Computed values

[rSCAN] SnGe3Si2N8 (Pm), Sb substituting for Si (site 1 of 2), 1 in 4 (remark: doubtful: it includes the strain energy of another functional's geometry): energy of substitution = 5.2 eV
[PBE] aluminum niobate (AlNbO4) (Pbcn, No. 60), O-site Cl (next to 1 Al and 2 Nb), substituted fraction x = 1/32 (remark: doubtful: it includes the strain energy of another functional's geometry): energy of substitution = 3.9 eV
[revTPSS] SnSi7 (P-43m, No. 215), Si-site In (next to 4 Si), substituted fraction x = 1/28 (remark: doubtful: it includes the strain energy of another functional's geometry): energy of substitution = 1.0 eV
[SevenNet-l3i5 (machine-learned potential)] nickel cobalt sulfide (NiCo2S4) (I41/amd, No. 141), Ni-site Pt, substituted fraction x = 1/4: energy of substitution = 0.2 eV
[r2SCAN] ScRh3B (R-3m), Al substituting for B, 1 in 7 (remark: doubtful: it includes the strain energy of another functional's geometry): energy of substitution = 2.8 eV
[r2SCAN] rock-salt sodium hydride, Na-site Mg, substituted fraction x = 1/16: energy of substitution = 1.8 eV
[PBE] Zr3GeO8 (I-42m, No. 121), Zr-site Y (8-fold site), substituted fraction x = 1/6 (remark: doubtful: it includes the strain energy of another functional's geometry): energy of substitution = 1.9 eV
[r2SCAN+rVV10] arsenic telluride (As2Te3) (C2/m, No. 12), As-site Pb (next to 6 Te), substituted fraction x = 1/12: energy of substitution = -0.2 eV
[vdW-DF-cx] PtSSe (P3m1), Al substituting for Pt (next to 6 Se), 1 in 8 (remark: doubtful: it includes the strain energy of another functional's geometry): energy of substitution = -0.9 eV
[PET-MAD-S 1.6 (machine-learned potential)] Ti2Nb2CN3 (I4/mmm, No. 139), Nb-site Ta, substituted fraction x = 1/8: energy of substitution = -0.1 eV
[r2SCAN] SnGe (P-3m1, No. 164), Ge-site P, substituted fraction x = 1/18: energy of substitution = 0.6 eV
[PBEsol] ZnGa2S4, Cu substituting for Zn in a sheet, 1 in 4: energy of substitution = 1.2 eV